First-principles data

| compound | system | functional | sum of the net atomic Bader charges over the adsorbate [e] | change in surface work function due to the adsorbate [eV] |
|---|---|---|---|---|
| HfF4/Ru(0001), clean surface | molecularly adsorbed at 0.99 per nm² | r2SCAN+rVV10 | -0.41 | 0.34 |